Formula, Symmetry, System, Theory, Remark, Result, measured
NbTa, Cmmm, -, GGA-PBEsol, -, bulk resistivity at room temperature 15.4 micro-ohm cm, "Nb0.5Ta0.5 (alloy, Im-3m): resistivity 16.66 μΩ cm (300 K, drawn wire)"
NaMgRhH6, F-43m, -, GGA-PBEsol, -, elastic stiffness c44 34.44 GPa; Poisson's ratio (Voigt–Reuss–Hill average) 0.232; longitudinal wave velocity of the polycrystalline aggregate 5.450 km/s; S-wave velocity of the polycrystalline material 3.219 km/s; elastic-constant Debye temperature TD 518.1 K, -
ordered Cd0.75Zn0.25Se, Amm2, +1.2% [010]/[100] shear strain, PET-OMat-S (machine-learned potential), -, lowest ω_opt(Γ) (< 0 if imaginary) 35.10 cm^-1, -
RbCsMgCl4, I4mm, -, r²SCAN, without LO-TO splitting, highest optical phonon frequency at Γ 262 cm^-1, -
Zr2TiCu, P4/mmm, -, LDA, -, mean atomic volume 17.5 Å3/atom, -
ordered CaIn0.5Ga0.5N, P4mm, pressure: 9 GPa, GGA-PBEsol, -, mean atomic volume 15.2 Å3/atom, -
CuNb5, Cmmm, -, PET-OMat-S (machine-learned potential), -, mean atomic volume 17.5 Å3/atom, -
ZrSn2S3Se3, P3m1, +1.5% uniaxial strain along [11-20], GW (G₀W₀@r2SCAN), -, theoretical band-gap energy 1.38 eV, -
YLu2ScO6, P1, -, optB88-vdW, doubtful: it includes the strain energy of another functional's geometry, formation energy -3.90 eV atom⁻¹, -
ordered Cs1.5Li1.5P, R-3m, -, HSE, -, mean atomic volume 32.1 Å3/atom, -
Nb6Mo, C2/m, -, HSE, -, lowest ω_opt(Γ) (< 0 if imaginary) 82.88 cm^-1, -
hcp Au, P63/mmc, -, EAM (force field), without LO-TO splitting, highest optical phonon frequency at Γ 128 cm^-1, -
Al2PSb, Pmc21, +2.4% uniaxial strain along [001], r²SCAN, -, mean atomic volume 25.0 Å3/atom, -
Al6P2AsSb3, P3m1, -, SevenNet-l3i5 (machine-learned potential), -, mean atomic volume 25.7 Å3/atom, -
AlRhF6, R-3, uniaxial strain ε = +3% along [1-100], GGA-PBEsol, -, lowest ω_opt(Γ) (< 0 if imaginary) 144.7 cm^-1; mean high-frequency relative permittivity 2.933; polarization-averaged long-wavelength refractive index 1.713, -
ordered ZrMoAl0.75Ga0.25, Amm2, "+2.4% (001) biaxial strain, out-of-plane dimension fixed", GGA-PBEsol, doubtful, energy relative to the unstrained structure 21.69 meV per atom, -
Al2GaB2P5, Cm, uniaxial strain ε = +3% along [010], HSE, -, longest Ga bond length in the first coordination shell 2.350 Å; mean transverse strain ε_trans -0.491 %, -
ordered Hg0.4Zn0.6S, R3m, uniaxial strain ε = +2% along [11-20], r²SCAN, -, "energy relative to the unstrained structure 1.704 meV per atom; uniaxial stress (+ tensile, − compressive) 1.236 GPa", -
Al3P2As, P63mc, -, PET-MAD-S 1.6+D3(BJ) (machine-learned potential), -, polycrystalline shear modulus in the Voigt-Reuss-Hill approximation 45.53 GPa; Young's modulus (Voigt–Reuss–Hill average) 114.7 GPa; elastic stiffness c11 146.0 GPa; elastic stiffness c12 53.73 GPa; elastic stiffness c13 36.03 GPa; elastic stiffness c33 170.2 GPa, -
SrCdO2, Pnma, -, LDA, -, "theoretical direct gap Eg,dir 0.741 eV", -
Mg2Rh4ZnSi, P4/mmm, -, PBEsol+DMFT, -, largest paramagnetic-state d-shell local moment at long times 0.040 Bohr magnetons; highest instantaneous on-site magnetic moment of the d electrons 1.060 Bohr magnetons; ratio of the quasiparticle effective mass to the band mass 1.100, -
TiIrCu, Cmcm, pressure: 5 GPa, HSE, -, DOS within ~0.2 eV of EF 0.183 states/eV per atom, -
Tl2HgSiSe4, I-42m, +1.5% biaxial strain in the (100) plane, r²SCAN, -, energy relative to the unstrained structure 2.224 meV per atom; ⟨σ∥⟩ (tension positive) 0.847 GPa, -
B2PSb, R3m, uniaxial strain ε = +1.5% along [0001], r²SCAN, -, lowest ω_opt(Γ) (< 0 if imaginary) 86.56 cm^-1; direction-averaged lattice contribution to the thermal conductivity at 300 K 105.9 W m-1 K-1; κ_lat ⊥ c at 300 K 137.9 W m-1 K-1; mean κ_lat of the monoisotopic crystal at T = 300 K 126.3 W m-1 K-1, -
Rb2PdH2, I4/mmm, -, r²SCAN, -, low-frequency dielectric constant 8.7, -
RbK3Na2As2, P3m1, -1% uniaxial strain along [11-20], PET-OMat-S (machine-learned potential), -, mean atomic volume 34.5 Å3/atom, -
Zn3Sc2O6, R3m, -, PET-OMat-S (machine-learned potential), -, elastic stiffness c44 44.86 GPa; Poisson's ratio (Voigt–Reuss–Hill average) 0.335; longitudinal wave velocity of the polycrystalline aggregate 6.794 km/s; S-wave velocity of the polycrystalline material 3.387 km/s; elastic-constant Debye temperature TD 486.2 K, -
GeS2, I-42d, "+3% (001) biaxial strain, out-of-plane dimension fixed", PET-OMat-S (machine-learned potential), -, energy relative to the unstrained structure 4.503 meV per atom; ⟨σ∥⟩ (tension positive) 0.887 GPa, -
CoB, Pnma, +3% shear strain between [001] and [010], HISS, without LO-TO splitting, highest optical phonon frequency at Γ 751 cm^-1, -
Sc6Al2CO, Fm-3m, -, HSE, -, Poisson's ratio (Voigt–Reuss–Hill average) 0.181; longitudinal wave velocity of the polycrystalline aggregate 8.172 km/s; S-wave velocity of the polycrystalline material 5.101 km/s; elastic-constant Debye temperature TD 645.9 K, -
CuAgIn2Se2Te2, P1, -, GGA-PBEsol, -, theoretical band-gap energy 0.00 eV, -
SrZn2GaSi, I4mm, -, HSE, -, mean atomic volume 19.9 Å3/atom, -